First-principles data

Formula & System & Theory & N-O distance (bond that the reaction breaks) [Å] & N-O Mayer bond order (bond that the reaction breaks) & Pt-O distance (bond that the reaction forms) [Å] & Pt-O Mayer bond order (bond that the reaction forms) \\
\hline
TS of the gas-phase oxygen-atom transfer Pt(PF$_{3}$)$_{3}$ + N$_{2}$O → PtO(PF$_{3}$)$_{3}$ + N$_{2}$ & step 1 of 2 on the triplet surface & ωB97X-D3(BJ) & 1.23 & 1.41 & 2.57 & 0.16 \\